elementary step BH2OC(CF3)(CHC(CF3)(O))* → BHOC(CF3)(CHC(CF3)(O))* + H* over the Ir(100) slab; optB88-vdW//rev-vdW-DF2 (remark: the same calculation in rev-vdW-DF2 missed its lab check); energy of the transition state relative to the gas-phase reactant -1.69 eV
HCOOH* → HCOO* + H* on Mo(321) precovered with 10.8 F/nm², 1.11 nm² cell; optB88-vdW//rev-vdW-DF2 (remark: the same calculation in rev-vdW-DF2 missed its lab check on clean surfaces' barriers; any barrier to entering the layer is left out); energy of the transition state relative to the gas-phase reactant 0.03 eV
H abstraction from CH3CH2I* to give CH2CH2I* and H* on Ru(0001) bearing 1.3 PhEt per nm², 1.59 nm² cell, PhEt: ethylbenzene; r2SCAN+rVV10//rev-vdW-DF2 (remark: the same calculation in rev-vdW-DF2 missed its lab check on clean surfaces' barriers; any barrier to entering the layer is left out; a reactant or product has no intact minimum; further bonds break past the saddle); energy of the transition state relative to the gas-phase reactant -1.25 eV
reaction Co(tmeda)Cl2* → CoCl2* + tmeda* on Co/Si-terminated CoSi(100) precovered with 6.4 Cl per nm², 1.56 nm² cell, tmeda: tetramethylethylenediamine; optB88-vdW//rev-vdW-DF2 (remark: the same calculation in rev-vdW-DF2 missed its lab check on clean surfaces' barriers; the barrier may be far too high, as the path may not begin at the reactant's lowest pose; any barrier to entering the layer is left out; only an estimate, as no saddle converged); energy of the transition state relative to the gas-phase reactant -0.51 eV
dissociation of WO2Cl2* into WO2Cl* and Cl* on the Si-terminated (112) surface of tetragonal WSi2 precovered with 14.5 Si/nm², 1.24 nm² cell; optB88-vdW//rev-vdW-DF2 (remark: the same calculation in rev-vdW-DF2 missed its lab check on clean surfaces' barriers; the search may have missed a lower arrangement of the layer); energy of the transition state relative to the gas-phase reactant -1.94 eV; energy of the transition state less that on the clean surface, both relative to the gas 0.29 eV
reaction TaF5* → TaF4* + F* on Al-terminated Al3Ta(110) precovered with 7.2 CH3 per nm², 1.4 nm² cell; r2SCAN+rVV10//rev-vdW-DF2 (remark: the same calculation in rev-vdW-DF2 missed its lab check on clean surfaces' barriers; the layer has a lower arrangement that the search missed; the saddle has no imaginary mode on a rigid slab; the layer rearranges into a lower form than its reference; any barrier to entering the layer is left out); energy of the transition state relative to the gas-phase reactant -1.01 eV
reaction NiCp(NO)* → Ni(cyclo[CCHCHCHCH])(NO)* + H* on Ni-terminated δ-Ni2Si(100) (axes b < a < c) precovered with 7.6 H per nm², 1.05 nm² cell; RPBE//rev-vdW-DF2 (remark: the barrier may be too high, as the path starts above the reactants' lowest state; the layer rearranges into a higher form than its reference, and a lower one may exist); energy of the transition state relative to the gas-phase reactant 0.73 eV; energy of the transition state less that on the clean surface, both relative to the gas 0.85 eV
the reaction CH3CH2I* → C2H5* + I* on Rh(111) precovered with 5.0 I per nm², 1.01 nm² cell; rev-vdW-DF2 (remark: this method missed its lab check on clean surfaces' barriers; any barrier to entering the layer is left out); energy of the transition state relative to the gas-phase reactant 0.15 eV